DFT results

a single Cu adatom on Rh(111) was studied in DFT-PBEsol, where its nearest-neighbour distance to Rh at the preferred adsorption site equals 2.47 angstrom, its adatom z coordinate at its ground-state site, with the clean surface's topmost atom at z = 0 equals 1.91 angstrom, its Bader charge q in the most favorable site equals 0.18 e, its abs(μ_spin) on the adatom (Hirshfeld, lowest site) equals 0.00 μ_B and its energy of the hcp hollow relative to the fcc hollow equals 0.027 eV.